Calculated properties

[r²SCAN] half-Heusler AuLiSb: volume = 21.1 Å³ per atom
[r²SCAN] LuIrGe (space group Pnma): bulk modulus = 157 GPa
[HSE06] monoclinic Zn₅K₃Cs₂As₅ (space group Cm): computed least direct gap = 1.22 eV
[r²SCAN] orthorhombic FeNaF₃ (space group Cmcm): magnetic moment = 0.00 μB per atom
[r2SCAN+U+rVV10] monoclinic CoCa₄O₅ (space group C2/m): volume = 12.8 Å³ per atom
[r2SCAN+rVV10] trigonal NdLi₂Te₂ (space group P3̄m1): volume = 26.4 Å³ per atom
[r2SCAN+rVV10] monoclinic Pb₂NaRbS₃ (space group Cc): magnetic moment = 0.00 μB per atom
[r2SCAN+rVV10] Sr5SnBr6 (space group C2/m): density = 3.74 g/cm³, energy above competing phases = 50 meV/atom, cohesive energy = 3.80 eV/atom
[r²SCAN] trigonal Mo₂CrCsO₈ (space group P3̄m1): largest atomic moment = 2.32 μB, magnetisation = 0.00 T, lead of parallel spins over the best other order = -5 meV per magnetic atom
[r2SCAN+rVV10] monoclinic Lu₂PbSe₄ (space group P2/m): formation energy = -1.66 eV per atom
[PBEsol] calcite-type CrBO₃: width W of the frontier d bands = 1.11 eV, strongest hopping in the frontier d bands = 0.164 eV, spread of the frontier d orbitals' levels = 0.12 eV
[r2SCAN+U+rVV10] orthorhombic CrCo₂I₆ (space group Pnnm): magnetic moment = 0.00 μB per atom
[PBE] tetragonal ZnKSb (space group P4/nmm): formation energy = -0.37 eV per atom
[r²SCAN] tetragonal Al₂Pt₂IrMn₂ (space group I4/mmm): formation energy = -0.81 eV per atom
[r²SCAN] tetragonal Al₆HfGd (space group I4mm): density = 5.66 g/cm³, energy above competing phases = 65 meV/atom, cohesive energy = 4.37 eV/atom, states at Fermi level = 0.25 per eV per atom
[PBE] tetragonal MnRbSb (space group P4/nmm): magnetic moment = 0.00 μB per atom
[a test of r2SCAN+U+rVV10's magnetic order (no splitting calculated)] hexagonal TiCsCl₃ (space group P6₃/mmc): mean altermagnetic splitting in HSE06 = 0.000 eV
[r²SCAN] rhombohedral W₈B₂C₇ (space group R3̄m): shear modulus = 286.7 GPa, Young's modulus = 691 GPa
[r²SCAN] tetragonal TlBa₅Ge₂ (space group I4/mcm): volume = 40.8 Å³ per atom
[r2SCAN+U] 2H-NiSrO₃: density = 5.44 g/cm³, energy above competing phases = -32 meV/atom
[r2SCAN+U] MnO2 (space group P63/m): magnetic moment = 0.00 μB per atom
[G₀W₀@r2SCAN, before the exciton] CaB₂O₄-I: computed band gap by G0W0, before the exciton = 8.47 eV
[r2SCAN+rVV10] CsNaLa2O4 (space group Pmc21): volume = 19.6 Å³ per atom
[HSE06] LiNiN (space group P21/c): computed band gap = 1.47 eV
[PBE] tetragonal Dy₂O₂Te (space group I4/mmm): formation energy = -2.96 eV per atom
[r2SCAN+rVV10] rhombohedral YRhB₂O₆ (space group R3̄): density = 4.97 g/cm³, energy above competing phases = 38 meV/atom, cohesive energy = 6.56 eV/atom
[r²SCAN] tetragonal AuCsBrCl₂ (space group P4/mmm): density = 4.97 g/cm³, energy above competing phases = 3 meV/atom, cohesive energy = 2.80 eV/atom
[r2SCAN+rVV10] rhombohedral Th₂PtCl₂ (space group R3̄m): volume = 27.4 Å³ per atom
[r²SCAN] monoclinic Ni₄NaO₄F (space group P2/m): largest atomic moment = 1.59 μB, magnetisation = 0.00 T, lead of parallel spins over the best other order = -123 meV per magnetic atom
[r²SCAN] tetragonal Fe₂YGe₂ (space group I4/mmm): magnetic moment = 1.05 μB per atom
[r²SCAN] CsFePdF6 (space group Imma): formation energy = -2.37 eV per atom
[r2SCAN, fully quasi-harmonic] elpasolite Cs2NaScF6 (space group Fm-3m): mean linear thermal expansion at 300 K in the full quasi-harmonic approximation by r2SCAN = 37.9 10⁻⁶/K